Q: What does r²SCAN on HSE06 geometries give for the Pd_Hf defect in baddeleyite-type HfO2 (charge -1, spin 1/2, about C1 symmetry, nucleus: Hf with 7 O at 1.99 to 2.30 Å, 3.92 Å from the atom with the most spin) (remark: hardly checked against measurements for such a metal; the isotropic part lacks core polarization)?
A: The isotropic hyperfine coupling constant of ¹⁷⁷Hf is 8.47 MHz and the ¹⁷⁷Hf dipolar HFC A_dip (A∥ = A_iso + 2A_dip) is 1.10 MHz.